DFT results

compound & space group & system & method & substitution energy [eV] \\
\hline
Pt2CuAl & P4/mmm & Hg substituting for Al, 1 in 8 & BEEF-vdW & 2.78 \\